Computed values

We ran r²SCAN on rhombohedral Fe<sub>4</sub>Ni (R-3m) and found that its maximum on-site magnetic moment is 2.98 μB, its saturation magnetization is 2.43 T, its abs((N_↑ − N_↓)/(N_↑ + N_↓)) at E<sub>F</sub> is 54 % and its magnetic energy difference ΔE = E<sub>other</sub> − E<sub>FM</sub> (lowest-energy other order) is 138 meV per magnetic atom. In experiments on Fe0.8Ni0.2 (alloy), the saturation moment per atom is 2.22 μB.
We ran r²SCAN on orthorhombic B<sub>4</sub>CrGd (Pbam) (remark: the magnetic order is undecided) and found that its maximum on-site magnetic moment is 6.95 μB, its saturation magnetization is 0.00 T, its abs((N_↑ − N_↓)/(N_↑ + N_↓)) at E<sub>F</sub> is 0.00 % and its magnetic energy difference ΔE = E<sub>other</sub> − E<sub>FM</sub> (lowest-energy other order) is -126 meV per magnetic atom.
We ran r²SCAN on A15 AuV<sub>3</sub> (Pm-3n) and found that its maximum on-site magnetic moment is 1.16 μB, its saturation magnetization is 0.00 T, its abs((N_↑ − N_↓)/(N_↑ + N_↓)) at E<sub>F</sub> is 0.00 % and its magnetic energy difference ΔE = E<sub>other</sub> − E<sub>FM</sub> (lowest-energy other order) is -42 meV per magnetic atom.
We ran r²SCAN on tetragonal CoZr<sub>2</sub> (I4/mcm) and found that its maximum on-site magnetic moment is 0.87 μB, its saturation magnetization is 0.00 T, its abs((N_↑ − N_↓)/(N_↑ + N_↓)) at E<sub>F</sub> is 0.00 % and its magnetic energy difference ΔE = E<sub>other</sub> − E<sub>FM</sub> (lowest-energy other order) is -20 meV per magnetic atom.